Calculated properties

formula & symmetry & case & theory & remark & result & measured \\
\hline
RaCd2Sb2 & P-3m1 & on the lattice of RaCd2As2 & GGA-PBEsol & - & lowest ω_opt(Γ) (< 0 if imaginary) 46.05 cm-1 & - \\
CdGeAsSb & Cc & fixed CdSnAsSb cell & r²SCAN & - & lowest ω_opt(Γ) (< 0 if imaginary) 47.25 cm-1 & - \\
Rh₅Ag & P4/mmm & pressure: 4 GPa & MACE-MPA-0 (machine-learned potential) & - & lowest ω_opt(Γ) (< 0 if imaginary) 77.39 cm-1 & - \\
Bi₂GeSb₂Te₇ & P3̄m1 & - & r²SCAN+rVV10 & - & lowest ω_opt(Γ) (< 0 if imaginary) 13.99 cm-1 & - \\
SrCu2SiS3Se & P1 & - & r²SCAN & - & lowest ω_opt(Γ) (< 0 if imaginary) 45.16 cm-1; mean electronic dielectric constant ε_∞ 5.982; polarization-averaged long-wavelength refractive index 2.446 & - \\
Ti₃NbN₄ & I4/mmm & - & GFN1-xTB (tight binding) & - & lowest ω_opt(Γ) (< 0 if imaginary) 150.3 cm-1 & - \\
CdSc2ZrO & P4/mmm & on the lattice of MgSc2ZrO & GGA-PBEsol & - & lowest ω_opt(Γ) (< 0 if imaginary) 124.1 cm-1; phonon-limited basal-plane resistivity at 300 K 28.17 μΩ·cm; c-axis electron-phonon resistivity at 300 K 22.88 μΩ·cm; electron-phonon coupling parameter 0.272; mean free path l_e of conduction electrons at 300 K 6.828 nm & - \\
Mo2SeTe3 & Pm & +1.5% uniaxial strain along [100] & r²SCAN+D3(BJ) & - & lowest ω_opt(Γ) (< 0 if imaginary) 99.36 cm-1 & - \\
Ti₂Ru₃Al & P4/mmm & - & r²SCAN & - & lowest ω_opt(Γ) (< 0 if imaginary) 116.0 cm-1 & - \\
IrIn6 & P4/mmm & at 3 GPa & MACE-MPA-0 (machine-learned potential) & - & lowest ω_opt(Γ) (< 0 if imaginary) 40.76 cm-1 & - \\
ThSeF₂ & Pmmn & fixed ThSF₂ cell & HSE & - & lowest ω_opt(Γ) (< 0 if imaginary) 80.10 cm-1 & - \\
CaLa₂Zn & P4/mmm & (100)-plane biaxial strain: -0.8% & GGA-PBEsol & - & lowest ω_opt(Γ) (< 0 if imaginary) 75.02 cm-1 & - \\
tetragonal hafnium oxide & - & +2% uniaxial deformation along [110] & GGA-PBEsol & - & lowest ω_opt(Γ) (< 0 if imaginary) 44.84 cm-1; mean electronic dielectric constant ε_∞ 5.189; polarization-averaged long-wavelength refractive index 2.278 & unstrained HfO2 (phase not stated): electronic permittivity = 4 (from refractive index squared), refractive index = 1.95 (infrared) \\
InPO₄ (indium phosphate) & Cmmm & +1.8% shear deformation between [010] and [100] & GGA-PBEsol & doubtful: two programs disagree under PBEsol & lowest ω_opt(Γ) (< 0 if imaginary) -52.16 cm-1 & - \\
Ba₂SrRuS₆ & R3̄ & - & r²SCAN & not the ground state; doubtful & lowest ω_opt(Γ) (< 0 if imaginary) -83.25 cm-1 & - \\
Al₄NAs₃ & Amm2 & (010)-plane biaxial strain: +3% & GGA-PBEsol & - & lowest ω_opt(Γ) (< 0 if imaginary) -101.4 cm-1 & - \\
ordered Hg₀.₆Zn₀.₄S₀.₂Te₀.₈ & Cm & - & Stillinger-Weber (force field) & - & lowest ω_opt(Γ) (< 0 if imaginary) 41.83 cm-1 & - \\
ordered Sn₀.₁Ge₀.₃Si₀.₆ & I4̄m2 & -1% uniaxial deformation along [110] & r²SCAN & - & lowest ω_opt(Γ) (< 0 if imaginary) 69.37 cm-1 & - \\
tungstenite (tungsten disulfide) & P6₃/mmc & - & DFT-LDA & - & lowest ω_opt(Γ) (< 0 if imaginary) 28.57 cm-1 & - \\
Tl₂Se (thallium(I) selenide) & P3̄m1 & - & PET-OMat-S (machine-learned potential) & - & lowest ω_opt(Γ) (< 0 if imaginary) 41.59 cm-1 & - \\
AlB₂Sb₃ & P3m1 & - & GGA-PBEsol & - & lowest ω_opt(Γ) (< 0 if imaginary) 49.36 cm-1 & - \\
InGa4P3As2 & I-4m2 & - & PET-MAD-S 1.6 (machine-learned potential) & - & lowest ω_opt(Γ) (< 0 if imaginary) 52.50 cm-1 & - \\
MgTiZnGa & Pmmm & - & PET-OMat-S (machine-learned potential) & - & lowest ω_opt(Γ) (< 0 if imaginary) 127.7 cm-1 & - \\
LiSi₂P₃ & Imm2 & - & SevenNet-l3i5 (machine-learned potential) & - & lowest ω_opt(Γ) (< 0 if imaginary) 100.2 cm-1 & - \\